Computed values

Crystal & Space group & Case & Theory & Remark & Result \\
\hline
In2Te & P-3m1 & I substituting for Te, 1 in 9 & DFT (PBEsol) & doubtful & mean density of states in a window of roughly ±0.4 eV centred on EF 0.315 states/eV per atom \\
La2InSi2 & P4/mbm & - & HSE06 hybrid DFT & - & mean density of states in a window of roughly ±0.4 eV centred on EF 0.362 states/eV per atom \\
Mn3Ga & P6_3/mmc & (10-10)-oriented surface, thickness t = 8.8 Å & MACE-MPA-0 (machine-learned potential) & not the ground state & specific surface energy 1.80 J/m^2 \\
YMoO3 & Pnma & (100) surface, 11.8 Å film & HSE12s & not the ground state & electron affinity (EA) 2.51 eV \\
Cr4NiGaS8 & I-4m2 & substitutional As on the S site (next to 3 Cr and 1 Ni), substituted fraction x = 1/16 & DFT (PBEsol) & - & mean density of states in a window of roughly ±0.4 eV centred on EF 0.421 states/eV per atom; spin polarisation near the Fermi level 33.52 %; net spin magnetic moment per cell 20.12 Bohr magnetons; maximum spin magnetic moment on a single atom 2.650 Bohr magnetons \\
LiO8 & P-1 & Ca substituting for Li, 1 in 4 & r2SCAN+D3(BJ) & doubtful: a missing or small moment may come from starting with too little spin, or none & mean density of states in a window of roughly ±0.4 eV centred on EF 0.292 states/eV per atom \\
AuAg & Imma & (001) surface, 14.2 Å film & r2SCAN meta-GGA & - & mean density of states in a window of roughly ±0.2 eV centred on EF 0.288 states/eV per atom \\
Fe4CoPd2Ni & P4mm & - & DFT (PBEsol) & - & wavenumber of the lowest-lying optical phonon at the Brillouin zone centre (negative if imaginary) 77.54 cm^-1 \\